First-principles data

According to r²SCAN, a single F-for-O substitution in amorphous-phase InGaZnO4 (on O site, pre-defect bond distances to Ga/Zn/In = 1.84/1.96/2.19 Å) (remark: a learned potential made the glass; not checked against measurements; one site in one model) has a reaction energy of filling the O vacancy (negative if favourable) (from ½F2, charge 0 when empty and +1 when filled, Fermi level at the conduction band minimum) of -5.22 eV and a reaction energy of filling the O vacancy (negative if favourable) (from ½F2, charge +2 when empty and +1 when filled, Fermi level at the conduction band minimum) of -4.24 eV.